Crystal; Space group; Theory; Near-Fermi-level density of states (DOS, window half-width ≈ 0.2 eV) [states/eV per atom]
TiTaMoSi6; P2; r²SCAN; 0.307